First-principles data

| Crystal | Symmetry | Theory | Remark | Result |
|---|---|---|---|---|
| ZnRuF7 | Imma | r²SCAN+rVV10 | - | net spin moment 0.00 Bohr magnetons per atom |
| Ga2TiO2 | No. 10 | r²SCAN | - | E_form -1.93 eV/atom |
| HfNbSi2 | No. 127 | r²SCAN | - | theoretical density 8.34 g/cm3; energy above the convex hull of competing phases 128 meV/atom; cohesive energy 6.20 eV/atom; total density of states (TDOS) at E_F 0.42 per eV per atom |
| Ta5B3 | No. 63 | r²SCAN | - | E_form -0.68 eV/atom |
| Y2TaS5 | No. 147 | r²SCAN+rVV10 | - | calculated E_gap 0.00 eV |
| TmScS3 | No. 62 | r²SCAN | 4f moments left out | net spin moment 0.00 Bohr magnetons per atom |
| GeNbO | No. 113 | r²SCAN | - | theoretical density 7.03 g/cm3; energy above the convex hull of competing phases 100 meV/atom; cohesive energy 5.85 eV/atom; total density of states (TDOS) at E_F 0.28 per eV per atom |
| pyrolusite (manganese(IV) oxide) | - | r²SCAN+U | - | magnitude of the spin-spiral wave vector q 239 ° per nm; spin-spiral wavelength λ 15 Å; angular deviation δθ from collinearity for the nearest twisted spin pair in the magnetic spiral 69 deg |